With r2SCAN, we obtain for Ca2Sc2O5 (calcium scandium oxide) [Pbam] a theoretical density of 3.71 g cm⁻³, a formation energy ΔE_cp relative to the most competing phases of 36 meV/atom and a cohesive energy of 6.49 eV atom⁻¹.